1. ZnHfN2(11-20) slab in R-3m, 6.6 Å thick layer: HSE conduction band minimum below the vacuum level 2.17 eV
2. Mg2Rh5GaB2 in P4/mbm, Cd substituting for Ga, 1 in 4: r2SCAN+D3(BJ)-ATM ΔE_sub 1.90 eV
3. MgFe6Ge4(0001) slab in R-3m, 6.5 Å thick layer: GGA-PBEsol (remark: doubtful) density of states N(E) averaged over approximately EF ± 0.2 eV 0.846 states/eV per atom, electron spin polarization in an energy window around EF -38.49 %
4. AgZn2GaS4 in I-42m, (100) surface, 5.5 Å film: HISS conduction band minimum below the vacuum level 3.99 eV